Simulation summary

| Crystal | Symmetry | Method | Formation energy [eV atom⁻¹] |
|---|---|---|---|
| triclinic Hg3Rb2S8Sn2 | P-1 | r2SCAN | -0.7 |